Relaxed structures from a DFT study of Cu on Si's site at the threading edge (a-type) dislocation in SiC (P63mc)

They can include metastable forms and reference structures, such as a clean host or a free molecule. Learned potentials proposed many of the starting structures, and made any amorphous part.

The defect in the dipole's cell (C240CuSi239, charge -1), relaxed in r2SCAN:
480
Lattice="13.9724 -16.1839 0.0157 16.7774 16.1839 -0.0009 0 0 10.0766" pbc="T T T"
Si 18.234 -8.563 0.014
Si 21.333 -8.537 0.016
Si 13.536 -5.88 0.009
Si 16.629 -5.824 0.015
Si 19.757 -5.733 0.022
Si 22.885 -5.737 0.014
Si 3.01 -3.273 0.005
Si 8.906 -3.334 0.009
Si 11.858 -3.197 0.01
Si 14.908 -3.136 0.012
Si 24.574 -3.052 0.015
Si 18.053 -3.037 0.031
Si 21.319 -2.914 0.015
Si 9.95 -0.524 0.008
Si 12.966 -0.442 0.008
Si 16.029 -0.373 0.012
Si 26.499 -0.407 0.014
Si 23.338 -0.296 0.02
Si 4.049 2.113 0.011
Si 7.648 2.099 0.023
Si 9.008 4.915 0.002
Si 13.747 13.077 -0.002
Si 4.81 -0.773 0.076
Si 7.115 -0.805 0.112
Si 19.168 -0.253 0.056
C 5.96 -3.475 1.849
C 16.825 2.419 1.825
C 19.715 2.607 1.809
C 14.843 -13.963 1.9
C 10.424 -11.254 1.889
C 13.495 -11.272 1.9
C 16.628 -11.305 1.91
C 8.996 -8.6 1.882
C 12.038 -8.605 1.894
C 15.119 -8.58 1.905
C 18.235 -8.555 1.913
C 21.333 -8.536 1.914
C 7.484 -6.014 1.875
C 10.505 -5.966 1.888
C 13.533 -5.9 1.9
C 16.624 -5.827 1.911
C 22.903 -5.756 1.913
C 19.766 -5.715 1.924
C 8.91 -3.37 1.885
C 3.025 -3.266 1.886
C 11.855 -3.224 1.899
C 14.892 -3.155 1.905
C 24.619 -3.081 1.912
C 18.031 -3.03 1.931
C 21.396 -2.942 1.91
C 7.301 -0.766 1.935
C 4.679 -0.681 1.926
C 1.839 -0.493 1.875
C 10.034 -0.547 1.887
C 12.97 -0.453 1.892
C 15.978 -0.375 1.896
C 26.534 -0.415 1.902
C 29.593 -0.444 1.898
C 23.44 -0.315 1.901
C 18.968 -0.1 1.875
C 4.103 2.102 1.897
C 7.499 2.058 1.905
C 10.77 2.215 1.892
C 13.871 2.305 1.876
C 25.483 2.3 1.882
C 28.512 2.25 1.893
C 22.572 2.465 1.852
C 5.817 4.821 1.896
C 8.973 4.888 1.902
C 12.097 4.976 1.888
C 15.148 5.043 1.87
C 24.187 5.017 1.873
C 18.144 5.117 1.86
C 21.177 5.13 1.87
C 22.723 7.643 1.874
C 10.469 7.672 1.894
C 13.56 7.7 1.884
C 16.608 7.721 1.875
C 19.65 7.689 1.873
C 21.202 10.212 1.872
C 18.179 10.329 1.88
C 12.058 10.386 1.89
C 15.139 10.378 1.883
C 16.821 13.031 1.886
C 13.768 13.062 1.889
Si 18.371 1.571 2.45
Si 13.208 -14.859 2.528
Si 11.918 -12.161 2.526
Si 15.018 -12.18 2.525
Si 10.499 -9.495 2.524
Si 13.568 -9.489 2.528
Si 16.673 -9.483 2.53
Si 19.789 -9.501 2.53
Si 9.001 -6.865 2.522
Si 5.948 -6.827 2.519
Si 12.034 -6.836 2.527
Si 15.102 -6.772 2.531
Si 18.219 -6.696 2.536
Si 21.328 -6.67 2.54
Si 4.452 -4.254 2.514
Si 7.457 -4.299 2.515
Si 10.427 -4.214 2.523
Si 13.42 -4.11 2.529
Si 16.522 -4.005 2.542
Si 26.141 -4.008 2.537
Si 5.98 -1.774 2.511
Si 8.732 -1.625 2.521
Si 3.194 -1.504 2.533
Si 11.576 -1.437 2.523
Si 14.569 -1.362 2.527
Si 24.911 -1.305 2.546
Si 28.004 -1.347 2.533
Si 17.684 -1.204 2.541
Si 5.708 0.981 2.472
Si 9.284 1.175 2.505
Si 2.369 1.257 2.506
Si 12.438 1.322 2.512
Si 15.47 1.4 2.503
Si 23.917 1.441 2.53
Si 26.919 1.355 2.528
Si 4.208 3.92 2.503
Si 7.418 3.897 2.502
Si 10.59 4.019 2.509
Si 13.678 4.09 2.508
Si 25.643 4.066 2.52
Si 16.688 4.163 2.495
Si 22.645 4.209 2.521
Si 19.663 4.292 2.513
Si 8.928 6.726 2.518
Si 12.034 6.777 2.515
Si 15.097 6.81 2.51
Si 18.123 6.842 2.511
Si 21.179 6.839 2.517
Si 24.229 6.752 2.519
Si 19.666 9.41 2.517
Si 10.482 9.493 2.521
Si 13.587 9.484 2.516
Si 16.64 9.47 2.516
Si 15.259 12.147 2.518
Si 18.27 12.077 2.519
Si 17.065 14.805 2.516
Si 22.972 -3.931 2.56
Si 19.729 -3.825 2.559
Si 21.071 1.757 2.618
Si 21.891 -1.24 2.66
C 5.96 -1.863 4.328
C 18.266 1.624 4.276
C 13.26 -14.865 4.427
C 11.943 -12.168 4.421
C 15.037 -12.183 4.426
C 10.508 -9.503 4.416
C 13.578 -9.494 4.424
C 16.679 -9.486 4.433
C 19.791 -9.516 4.439
C 9.004 -6.876 4.406
C 5.944 -6.837 4.4
C 12.033 -6.849 4.418
C 15.101 -6.775 4.432
C 18.222 -6.702 4.443
C 21.329 -6.684 4.446
C 4.446 -4.282 4.386
C 7.457 -4.33 4.391
C 10.422 -4.242 4.407
C 13.397 -4.128 4.424
C 16.508 -3.999 4.443
C 26.169 -4.019 4.437
C 8.758 -1.704 4.401
C 3.238 -1.526 4.407
C 11.528 -1.465 4.417
C 14.502 -1.387 4.422
C 28.069 -1.359 4.427
C 22.011 -1.293 4.403
C 24.996 -1.31 4.431
C 17.532 -1.232 4.427
C 5.649 1.059 4.416
C 9.253 1.174 4.423
C 2.407 1.261 4.417
C 12.373 1.309 4.416
C 26.975 1.346 4.421
C 15.388 1.38 4.404
C 23.976 1.417 4.409
C 21.114 1.652 4.371
C 4.211 3.928 4.413
C 7.408 3.87 4.416
C 10.573 4.007 4.414
C 13.653 4.076 4.408
C 25.663 4.056 4.414
C 16.66 4.165 4.393
C 22.666 4.201 4.397
C 19.647 4.27 4.389
C 8.921 6.71 4.421
C 12.031 6.764 4.415
C 15.091 6.805 4.404
C 18.118 6.836 4.395
C 21.175 6.828 4.394
C 24.236 6.751 4.404
C 19.664 9.4 4.395
C 10.493 9.472 4.425
C 13.597 9.476 4.413
C 16.647 9.465 4.403
C 15.287 12.137 4.41
C 18.29 12.067 4.399
C 17.121 14.789 4.412
C 22.992 -3.974 4.466
C 19.744 -3.809 4.462
Si 14.875 -13.969 5.048
Si 10.438 -11.265 5.044
Si 13.51 -11.279 5.045
Si 16.635 -11.309 5.043
Si 8.998 -8.609 5.042
Si 12.042 -8.614 5.045
Si 15.123 -8.583 5.048
Si 7.48 -6.036 5.041
Si 10.5 -5.982 5.044
Si 13.524 -5.907 5.048
Si 5.956 -3.522 5.045
Si 8.9 -3.426 5.049
Si 3.05 -3.282 5.033
Si 11.827 -3.24 5.045
Si 4.795 -0.698 5.001
Si 12.905 -0.468 5.048
Si 15.912 -0.376 5.049
Si 26.605 -0.426 5.048
Si 23.506 -0.347 5.03
Si 7.494 2.016 5.039
Si 4.104 2.115 5.023
Si 10.747 2.207 5.037
Si 28.548 2.24 5.048
Si 13.835 2.283 5.036
Si 25.514 2.283 5.046
Si 16.797 2.392 5.019
Si 22.582 2.44 5.023
Si 19.693 2.505 5.005
Si 5.817 4.809 5.033
Si 8.967 4.866 5.028
Si 12.09 4.96 5.031
Si 15.137 5.03 5.028
Si 24.193 5.011 5.038
Si 18.138 5.095 5.027
Si 21.167 5.097 5.024
Si 22.716 7.626 5.036
Si 10.474 7.656 5.035
Si 13.564 7.69 5.033
Si 16.61 7.709 5.031
Si 19.647 7.674 5.031
Si 21.198 10.195 5.037
Si 18.189 10.319 5.033
Si 12.072 10.378 5.038
Si 15.154 10.369 5.035
Si 16.854 13.021 5.035
Si 13.804 13.055 5.036
Si 18.238 -8.562 5.051
Si 21.332 -8.545 5.053
Si 16.623 -5.825 5.056
Si 22.918 -5.778 5.062
Si 19.768 -5.716 5.057
Si 14.857 -3.156 5.051
Si 24.65 -3.083 5.055
Si 18.031 -2.992 5.084
Si 21.445 -2.925 5.083
Si 7.275 -1.028 5.099
Si 9.964 -0.564 5.064
Si 1.916 -0.503 5.056
Si 29.659 -0.454 5.054
Cu 18.885 -0.017 5.125
C 14.865 -13.965 6.943
C 13.503 -11.269 6.936
C 16.627 -11.303 6.939
C 10.437 -11.25 6.93
C 9.004 -8.583 6.922
C 12.04 -8.597 6.933
C 15.117 -8.582 6.941
C 7.485 -6.003 6.915
C 10.496 -5.949 6.926
C 13.524 -5.895 6.938
C 5.955 -3.5 6.906
C 8.873 -3.353 6.915
C 3.043 -3.28 6.903
C 11.818 -3.218 6.929
C 14.864 -3.161 6.942
C 5.134 -0.784 6.875
C 6.774 -0.809 6.889
C 2.038 -0.508 6.939
C 9.805 -0.549 6.941
C 12.867 -0.463 6.935
C 29.683 -0.45 6.942
C 15.897 -0.411 6.933
C 26.607 -0.421 6.94
C 23.563 -0.343 6.916
C 4.105 2.116 6.927
C 7.581 2.09 6.937
C 10.79 2.229 6.933
C 28.541 2.247 6.937
C 13.867 2.293 6.925
C 16.864 2.345 6.908
C 25.516 2.297 6.932
C 22.624 2.533 6.886
C 19.73 2.551 6.879
C 5.828 4.8 6.935
C 8.991 4.901 6.924
C 12.106 4.983 6.923
C 15.16 5.031 6.914
C 24.203 5.048 6.917
C 18.153 5.111 6.904
C 21.176 5.161 6.891
C 10.471 7.679 6.931
C 13.567 7.703 6.923
C 16.613 7.724 6.914
C 19.646 7.704 6.907
C 22.722 7.663 6.912
C 21.198 10.22 6.91
C 18.184 10.336 6.913
C 12.059 10.394 6.932
C 15.148 10.384 6.922
C 16.85 13.033 6.919
C 13.784 13.065 6.926
C 18.236 -8.57 6.95
C 21.334 -8.547 6.952
C 16.618 -5.842 6.951
C 19.758 -5.737 6.958
C 22.888 -5.746 6.962
C 18.009 -3.075 6.968
C 24.608 -3.068 6.953
C 21.33 -2.885 6.983
C 18.922 -0.399 7.029
Si 4.581 -2.493 7.545
Si 22.321 0.831 7.529
Si 20.106 0.85 7.524
Si 15.323 3.246 7.544
Si 18.246 3.369 7.536
Si 21.18 3.457 7.529
Si 16.64 5.968 7.548
Si 19.654 5.983 7.548
Si 16.52 -13.107 7.571
Si 13.354 -13.048 7.568
Si 11.987 -10.369 7.565
Si 15.081 -10.385 7.567
Si 18.228 -10.424 7.57
Si 8.958 -10.32 7.562
Si 7.486 -7.719 7.56
Si 10.52 -7.705 7.564
Si 13.567 -7.686 7.567
Si 16.663 -7.661 7.571
Si 19.78 -7.603 7.573
Si 5.957 -5.185 7.562
Si 8.963 -5.099 7.567
Si 11.97 -5.003 7.565
Si 15.027 -4.956 7.569
Si 18.139 -4.878 7.577
Si 24.493 -4.867 7.572
Si 21.323 -4.77 7.581
Si 7.345 -2.548 7.569
Si 10.249 -2.331 7.565
Si 13.262 -2.252 7.564
Si 16.34 -2.19 7.569
Si 26.257 -2.194 7.569
Si 19.517 -2.064 7.606
Si 23.078 -2.086 7.576
Si 3.758 0.342 7.566
Si 8.09 0.337 7.586
Si 0.561 0.446 7.56
Si 11.236 0.452 7.569
Si 14.301 0.513 7.565
Si 25.155 0.529 7.567
Si 28.209 0.478 7.571
Si 17.328 0.55 7.562
Si 5.838 2.93 7.57
Si 9.124 3.093 7.558
Si 12.278 3.191 7.556
Si 27.067 3.169 7.566
Si 24.118 3.313 7.554
Si 7.388 5.777 7.556
Si 10.521 5.86 7.554
Si 13.614 5.914 7.551
Si 22.707 5.945 7.554
Si 21.187 8.505 7.554
Si 8.908 8.595 7.561
Si 12.022 8.595 7.555
Si 15.098 8.611 7.553
Si 18.142 8.589 7.551
Si 19.729 11.157 7.554
Si 13.636 11.286 7.555
Si 16.705 11.262 7.553
Si 18.425 13.902 7.554
Si 15.383 13.96 7.554
C 8.949 -10.312 9.445
C 7.491 -7.7 9.44
C 5.962 -5.153 9.433
C 8.981 -5.08 9.449
C 4.525 -2.478 9.428
C 7.402 -2.506 9.434
C 3.569 0.37 9.435
C 8.285 0.376 9.442
C 17.438 0.62 9.446
C 22.039 0.847 9.425
C 20.416 0.893 9.429
C 15.352 3.281 9.423
C 24.09 3.319 9.429
C 18.287 3.392 9.403
C 21.2 3.526 9.395
C 13.622 5.932 9.444
C 16.65 5.981 9.432
C 19.66 6.01 9.428
C 22.716 5.971 9.432
C 21.193 8.521 9.436
C 15.094 8.622 9.445
C 18.138 8.601 9.439
C 19.716 11.166 9.443
C 16.689 11.274 9.447
C 18.376 13.914 9.446
C 15.335 13.968 9.449
C 14.437 -15.724 9.46
C 16.491 -13.097 9.474
C 13.318 -13.037 9.464
C 11.974 -10.36 9.458
C 15.07 -10.377 9.469
C 18.227 -10.426 9.477
C 10.522 -7.696 9.452
C 13.568 -7.676 9.465
C 16.666 -7.656 9.474
C 19.777 -7.597 9.481
C 22.878 -7.585 9.48
C 11.985 -4.986 9.46
C 15.044 -4.945 9.469
C 18.153 -4.868 9.483
C 24.478 -4.859 9.474
C 21.32 -4.78 9.487
C 10.299 -2.306 9.454
C 13.312 -2.236 9.462
C 16.394 -2.176 9.474
C 26.211 -2.187 9.471
C 19.598 -2.082 9.524
C 23.029 -2.089 9.482
C 11.342 0.476 9.45
C 14.386 0.536 9.454
C 25.032 0.546 9.463
C 28.128 0.488 9.463
C 5.84 2.889 9.468
C 9.153 3.11 9.465
C 12.313 3.211 9.452
C 27.032 3.182 9.453
C 7.387 5.778 9.463
C 10.528 5.873 9.458
C 12.018 8.606 9.454
C 13.618 11.295 9.451
Si 16.918 2.382 10.042
Si 19.811 2.567 10.036
Si 14.813 -13.96 10.087
Si 13.482 -11.262 10.086
Si 16.611 -11.298 10.089
Si 10.415 -11.241 10.082
Si 8.995 -8.577 10.08
Si 12.035 -8.589 10.084
Si 15.114 -8.572 10.087
Si 7.485 -5.981 10.08
Si 10.505 -5.94 10.083
Si 5.956 -3.437 10.064
Si 1.906 -0.496 10.068
Si 29.596 -0.441 10.089
Si 10.849 2.242 10.078
Si 13.933 2.311 10.068
Si 25.456 2.309 10.078
Si 28.487 2.255 10.084
Si 22.555 2.523 10.057
Si 5.828 4.801 10.073
Si 12.127 4.996 10.072
Si 15.18 5.044 10.061
Si 24.181 5.045 10.073
Si 18.178 5.114 10.06
Si 21.181 5.182 10.073
Si 10.476 7.689 10.074
Si 13.569 7.713 10.07
Si 16.617 7.727 10.069
Si 19.65 7.717 10.073
Si 22.725 7.675 10.075
Si 21.202 10.24 10.075
Si 18.173 10.34 10.074
Si 12.046 10.405 10.074
Si 15.135 10.391 10.073
Si 16.813 13.044 10.076

The defect in the dipole's cell (C240CuSi239, charge -1), relaxed in r2SCAN:
480
Lattice="13.9724 -16.1839 0.0157 16.7774 16.1839 -0.0009 0 0 10.0766" pbc="T T T"
Si 19.761 -5.743 0.015
Si 3.009 -3.266 0.004
Si 8.909 -3.337 0.008
Si 11.86 -3.204 0.01
Si 14.909 -3.146 0.011
Si 18.057 -3.041 0.015
Si 9.953 -0.53 0.01
Si 12.966 -0.449 0.011
Si 16.019 -0.384 0.021
Si 4.04 2.111 0.008
Si 7.645 2.094 0.024
Si 10.848 2.237 0.007
Si 13.929 2.309 0.007
Si 19.782 2.611 0.014
Si 9.007 4.909 0.004
Si 12.126 4.994 0.003
Si 15.177 5.053 0.004
Si 4.812 -0.77 0.074
Si 7.121 -0.807 0.112
Si 19.111 -0.247 0.107
C 5.962 -3.469 1.849
C 22.57 2.471 1.834
C 14.834 -13.964 1.897
C 10.416 -11.257 1.882
C 13.488 -11.275 1.894
C 16.622 -11.309 1.907
C 8.994 -8.599 1.876
C 12.035 -8.609 1.89
C 15.116 -8.586 1.901
C 18.234 -8.565 1.908
C 21.332 -8.547 1.912
C 7.485 -6.011 1.873
C 10.507 -5.969 1.885
C 13.535 -5.906 1.897
C 16.625 -5.839 1.904
C 22.902 -5.77 1.908
C 19.766 -5.729 1.916
C 8.917 -3.375 1.883
C 3.026 -3.258 1.886
C 11.86 -3.229 1.899
C 14.896 -3.165 1.904
C 24.614 -3.092 1.902
C 18.034 -3.045 1.917
C 21.392 -2.958 1.896
C 7.316 -0.772 1.932
C 4.686 -0.674 1.926
C 10.043 -0.553 1.889
C 1.837 -0.49 1.874
C 12.977 -0.46 1.897
C 15.985 -0.391 1.91
C 26.526 -0.417 1.891
C 29.587 -0.443 1.895
C 23.426 -0.329 1.894
C 18.955 -0.112 1.922
C 4.094 2.104 1.895
C 7.494 2.053 1.905
C 10.771 2.207 1.898
C 28.5 2.249 1.886
C 13.876 2.297 1.891
C 25.467 2.296 1.869
C 16.841 2.411 1.876
C 19.691 2.627 1.861
C 5.814 4.814 1.895
C 8.974 4.88 1.904
C 12.099 4.969 1.896
C 15.15 5.043 1.888
C 24.185 5.021 1.855
C 18.138 5.132 1.879
C 21.17 5.142 1.867
C 22.721 7.649 1.87
C 10.469 7.663 1.895
C 13.56 7.698 1.89
C 16.604 7.73 1.884
C 19.647 7.701 1.877
C 21.201 10.22 1.872
C 18.177 10.338 1.882
C 12.056 10.38 1.889
C 15.135 10.382 1.885
C 16.818 13.036 1.885
C 13.762 13.062 1.885
Si 13.194 -14.859 2.524
Si 11.907 -12.165 2.52
Si 15.008 -12.183 2.521
Si 10.493 -9.5 2.519
Si 13.562 -9.495 2.524
Si 16.669 -9.491 2.526
Si 19.788 -9.509 2.528
Si 9 -6.866 2.519
Si 5.947 -6.821 2.518
Si 12.033 -6.843 2.523
Si 15.101 -6.782 2.527
Si 18.221 -6.71 2.531
Si 21.33 -6.683 2.535
Si 7.458 -4.297 2.514
Si 4.453 -4.246 2.513
Si 10.43 -4.22 2.522
Si 13.422 -4.12 2.528
Si 16.526 -4.025 2.533
Si 26.137 -4.01 2.534
Si 19.736 -3.845 2.548
Si 5.988 -1.767 2.51
Si 8.741 -1.633 2.52
Si 3.195 -1.497 2.533
Si 11.581 -1.444 2.524
Si 14.572 -1.375 2.525
Si 24.908 -1.313 2.536
Si 27.993 -1.345 2.529
Si 17.694 -1.243 2.536
Si 5.687 0.993 2.474
Si 9.279 1.164 2.508
Si 2.357 1.26 2.504
Si 12.439 1.315 2.519
Si 15.473 1.391 2.52
Si 23.905 1.429 2.523
Si 26.902 1.353 2.52
Si 18.387 1.547 2.502
Si 4.201 3.919 2.501
Si 7.415 3.892 2.502
Si 10.59 4.013 2.514
Si 13.68 4.089 2.519
Si 25.632 4.06 2.511
Si 16.692 4.17 2.518
Si 22.647 4.222 2.506
Si 19.661 4.321 2.535
Si 8.928 6.718 2.519
Si 12.035 6.773 2.52
Si 15.098 6.816 2.521
Si 24.227 6.753 2.511
Si 18.12 6.86 2.522
Si 21.179 6.85 2.517
Si 19.665 9.422 2.519
Si 10.483 9.486 2.52
Si 13.586 9.485 2.519
Si 16.637 9.482 2.52
Si 18.268 12.087 2.52
Si 15.254 12.153 2.518
Si 17.059 14.81 2.514
Si 22.975 -3.945 2.551
Si 21.083 1.818 2.635
Si 21.911 -1.273 2.659
C 5.966 -1.856 4.327
C 13.25 -14.863 4.422
C 11.934 -12.17 4.415
C 15.03 -12.185 4.422
C 10.504 -9.504 4.41
C 13.573 -9.499 4.42
C 16.675 -9.493 4.429
C 19.79 -9.525 4.437
C 9.005 -6.873 4.403
C 12.034 -6.851 4.415
C 5.945 -6.826 4.398
C 15.099 -6.787 4.428
C 18.221 -6.717 4.438
C 21.33 -6.7 4.441
C 4.448 -4.272 4.386
C 7.461 -4.325 4.39
C 10.428 -4.243 4.406
C 13.404 -4.131 4.423
C 16.511 -4.029 4.439
C 26.169 -4.028 4.432
C 8.769 -1.707 4.402
C 3.24 -1.518 4.407
C 11.545 -1.469 4.419
C 14.532 -1.397 4.423
C 28.062 -1.358 4.422
C 17.652 -1.274 4.439
C 21.981 -1.299 4.403
C 24.992 -1.325 4.407
C 5.642 1.065 4.417
C 9.259 1.169 4.425
C 2.4 1.264 4.415
C 12.388 1.304 4.425
C 26.963 1.344 4.412
C 15.416 1.379 4.425
C 23.962 1.41 4.397
C 18.311 1.586 4.412
C 21.097 1.662 4.374
C 4.207 3.926 4.411
C 7.407 3.864 4.417
C 10.578 4.001 4.419
C 13.662 4.072 4.42
C 25.653 4.055 4.405
C 16.673 4.166 4.415
C 22.659 4.215 4.368
C 19.65 4.3 4.409
C 8.923 6.701 4.422
C 12.034 6.758 4.42
C 15.095 6.805 4.415
C 21.174 6.847 4.393
C 24.233 6.757 4.397
C 18.116 6.852 4.405
C 19.663 9.413 4.397
C 10.494 9.462 4.424
C 13.599 9.472 4.416
C 16.646 9.474 4.407
C 15.285 12.141 4.409
C 18.289 12.077 4.4
C 17.117 14.795 4.41
C 22.99 -3.99 4.457
C 19.743 -3.839 4.45
Si 14.863 -13.971 5.045
Si 10.427 -11.269 5.038
Si 13.501 -11.284 5.041
Si 16.627 -11.314 5.04
Si 8.995 -8.608 5.037
Si 12.038 -8.619 5.041
Si 15.118 -8.593 5.044
Si 18.235 -8.573 5.047
Si 7.482 -6.031 5.039
Si 10.502 -5.985 5.042
Si 13.526 -5.915 5.045
Si 16.621 -5.844 5.05
Si 19.77 -5.737 5.05
Si 5.959 -3.517 5.044
Si 8.906 -3.428 5.048
Si 3.05 -3.274 5.033
Si 11.834 -3.245 5.045
Si 14.871 -3.175 5.05
Si 4.798 -0.693 5.002
Si 26.59 -0.43 5.046
Si 7.49 2.012 5.041
Si 4.095 2.116 5.023
Si 10.75 2.203 5.042
Si 28.533 2.237 5.042
Si 13.842 2.284 5.049
Si 25.496 2.276 5.041
Si 22.579 2.444 5.023
Si 19.73 2.566 5.044
Si 5.814 4.803 5.032
Si 8.966 4.859 5.03
Si 12.092 4.958 5.038
Si 15.142 5.034 5.043
Si 24.184 5.011 5.029
Si 18.142 5.12 5.047
Si 21.181 5.12 5.029
Si 10.474 7.65 5.037
Si 22.719 7.637 5.034
Si 13.564 7.69 5.039
Si 16.609 7.723 5.04
Si 19.649 7.692 5.036
Si 21.2 10.206 5.037
Si 18.187 10.331 5.035
Si 12.072 10.373 5.039
Si 15.151 10.376 5.037
Si 16.85 13.028 5.035
Si 13.797 13.058 5.034
Si 21.332 -8.556 5.05
Si 22.919 -5.789 5.058
Si 18.031 -3.056 5.063
Si 24.651 -3.089 5.053
Si 21.454 -2.944 5.072
Si 7.285 -1.031 5.099
Si 9.974 -0.568 5.065
Si 1.913 -0.5 5.055
Si 12.919 -0.472 5.051
Si 29.65 -0.452 5.051
Si 15.919 -0.379 5.052
Si 23.507 -0.353 5.055
Si 18.809 -0.034 5.105
Si 16.8 2.415 5.062
C 22.583 2.615 6.816
C 14.856 -13.965 6.939
C 10.429 -11.252 6.923
C 13.497 -11.271 6.931
C 16.622 -11.307 6.935
C 9.003 -8.58 6.918
C 12.039 -8.598 6.928
C 15.117 -8.583 6.937
C 18.234 -8.578 6.946
C 21.332 -8.558 6.95
C 7.488 -5.996 6.913
C 10.5 -5.948 6.924
C 13.529 -5.895 6.936
C 16.625 -5.839 6.947
C 5.958 -3.495 6.905
C 8.879 -3.352 6.914
C 3.043 -3.272 6.903
C 11.828 -3.219 6.929
C 14.882 -3.157 6.941
C 24.607 -3.106 6.946
C 5.138 -0.78 6.875
C 6.781 -0.808 6.887
C 9.82 -0.552 6.942
C 2.036 -0.504 6.938
C 12.895 -0.466 6.937
C 15.964 -0.402 6.932
C 23.633 -0.424 6.881
C 26.604 -0.416 6.937
C 29.679 -0.447 6.94
C 19.14 -0.272 6.908
C 4.1 2.116 6.926
C 7.584 2.087 6.938
C 10.797 2.225 6.938
C 28.529 2.247 6.931
C 13.878 2.295 6.939
C 25.5 2.289 6.922
C 16.862 2.385 6.943
C 19.729 2.615 6.908
C 5.826 4.793 6.933
C 8.992 4.894 6.926
C 12.108 4.98 6.931
C 15.159 5.04 6.931
C 18.146 5.141 6.922
C 24.196 5.056 6.908
C 21.163 5.206 6.896
C 10.471 7.67 6.933
C 13.567 7.701 6.929
C 16.608 7.738 6.922
C 19.639 7.73 6.911
C 22.723 7.679 6.909
C 21.198 10.231 6.91
C 18.18 10.35 6.915
C 12.061 10.38 6.932
C 15.145 10.39 6.924
C 16.846 13.04 6.918
C 13.778 13.066 6.923
C 22.887 -5.762 6.957
C 19.759 -5.748 6.95
C 18.038 -3.049 6.957
C 21.335 -2.905 6.972
Si 4.583 -2.488 7.545
Si 25.105 0.507 7.549
Si 24.088 3.298 7.522
Si 21.202 3.497 7.525
Si 22.707 5.959 7.549
Si 13.339 -13.051 7.563
Si 16.51 -13.11 7.568
Si 11.978 -10.374 7.56
Si 15.074 -10.389 7.563
Si 18.223 -10.432 7.567
Si 8.951 -10.322 7.553
Si 7.488 -7.713 7.557
Si 10.519 -7.707 7.56
Si 13.566 -7.69 7.564
Si 16.664 -7.666 7.567
Si 19.778 -7.612 7.569
Si 5.959 -5.18 7.561
Si 8.967 -5.098 7.566
Si 11.973 -5.006 7.564
Si 15.034 -4.96 7.567
Si 18.153 -4.876 7.572
Si 24.494 -4.882 7.566
Si 21.327 -4.782 7.572
Si 7.349 -2.548 7.568
Si 10.256 -2.334 7.565
Si 13.273 -2.257 7.566
Si 16.362 -2.194 7.571
Si 26.24 -2.191 7.558
Si 19.584 -2.066 7.568
Si 23.098 -2.061 7.562
Si 3.755 0.342 7.565
Si 8.096 0.336 7.587
Si 0.553 0.446 7.557
Si 11.246 0.45 7.573
Si 14.316 0.521 7.576
Si 28.194 0.476 7.563
Si 17.326 0.64 7.593
Cu 22.375 0.831 7.578
Si 5.833 2.926 7.57
Si 9.123 3.089 7.561
Si 12.278 3.191 7.566
Si 27.044 3.161 7.556
Si 15.315 3.269 7.575
Si 18.246 3.417 7.571
Si 7.385 5.77 7.555
Si 10.519 5.856 7.558
Si 13.611 5.919 7.561
Si 16.633 5.99 7.564
Si 19.652 6.014 7.556
Si 21.188 8.517 7.555
Si 8.906 8.586 7.559
Si 12.022 8.591 7.558
Si 15.093 8.621 7.558
Si 18.137 8.607 7.556
Si 19.728 11.167 7.554
Si 13.63 11.289 7.554
Si 16.7 11.272 7.554
Si 18.422 13.907 7.553
Si 15.373 13.964 7.55
Si 20.193 1.02 7.685
C 8.939 -10.316 9.435
C 7.489 -7.697 9.437
C 10.519 -7.699 9.448
C 5.963 -5.149 9.432
C 8.983 -5.081 9.447
C 4.526 -2.474 9.428
C 7.406 -2.506 9.433
C 3.567 0.37 9.434
C 8.293 0.374 9.443
C 27.012 3.178 9.444
C 24.061 3.306 9.407
C 18.267 3.416 9.434
C 21.174 3.532 9.4
C 16.641 5.995 9.447
C 19.652 6.023 9.436
C 22.71 5.977 9.428
C 21.191 8.529 9.437
C 18.133 8.611 9.444
C 19.714 11.172 9.444
C 16.684 11.28 9.448
C 18.373 13.917 9.445
C 15.328 13.97 9.446
C 14.429 -15.724 9.457
C 16.483 -13.1 9.471
C 13.306 -13.039 9.458
C 11.966 -10.363 9.453
C 15.065 -10.381 9.465
C 18.224 -10.433 9.474
C 13.566 -7.68 9.461
C 16.666 -7.661 9.47
C 19.776 -7.606 9.477
C 11.987 -4.99 9.459
C 15.047 -4.95 9.466
C 18.156 -4.87 9.476
C 24.475 -4.871 9.469
C 21.316 -4.787 9.479
C 10.304 -2.309 9.455
C 13.316 -2.241 9.463
C 16.394 -2.179 9.474
C 26.199 -2.19 9.462
C 23.022 -2.11 9.471
C 19.586 -2.047 9.496
C 11.349 0.471 9.454
C 14.39 0.532 9.464
C 24.992 0.537 9.458
C 28.111 0.488 9.457
C 17.426 0.621 9.459
C 21.892 0.788 9.516
C 20.309 0.923 9.521
C 5.838 2.884 9.467
C 9.155 3.104 9.468
C 12.315 3.207 9.462
C 15.35 3.282 9.454
C 7.386 5.77 9.463
C 10.528 5.866 9.462
C 13.62 5.93 9.455
C 8.904 8.589 9.462
C 12.016 8.6 9.456
C 15.088 8.628 9.451
C 13.611 11.296 9.451
Si 22.521 2.497 10.025
Si 14.8 -13.962 10.083
Si 13.472 -11.267 10.08
Si 16.604 -11.302 10.086
Si 10.402 -11.248 10.073
Si 8.99 -8.582 10.074
Si 12.03 -8.595 10.079
Si 15.11 -8.579 10.083
Si 18.233 -8.571 10.086
Si 21.333 -8.546 10.09
Si 7.485 -5.979 10.078
Si 10.505 -5.945 10.08
Si 13.536 -5.887 10.083
Si 16.631 -5.832 10.085
Si 22.886 -5.744 10.086
Si 5.957 -3.434 10.063
Si 24.567 -3.059 10.081
Si 21.331 -2.915 10.075
Si 1.9 -0.494 10.067
Si 26.468 -0.406 10.079
Si 29.58 -0.438 10.084
Si 23.263 -0.315 10.076
Si 25.427 2.297 10.062
Si 28.467 2.251 10.077
Si 16.917 2.392 10.079
Si 5.825 4.794 10.072
Si 24.169 5.033 10.056
Si 18.17 5.141 10.08
Si 21.176 5.191 10.072
Si 10.475 7.684 10.076
Si 13.566 7.715 10.077
Si 16.611 7.742 10.078
Si 19.647 7.731 10.078
Si 22.724 7.679 10.072
Si 21.201 10.247 10.076
Si 12.043 10.403 10.073
Si 15.129 10.4 10.075
Si 18.169 10.351 10.077
Si 13.736 13.082 10.07
Si 16.806 13.05 10.075
